DFT results

[LDA] Ge3Si2C (P3m1), neutral Si-on-C antisite, 24-atom cell, from the pure elements (remark: doubtful: it includes the strain energy of another functional's geometry): formation energy = -2.81 eV
[PBE+rVV10L] rock-salt HfN (Fm3̄m), neutral N vacancy defect (VN), 32-atom cell, N-rich (remark: doubtful: it includes the strain energy of another functional's geometry): formation energy = 3.35 eV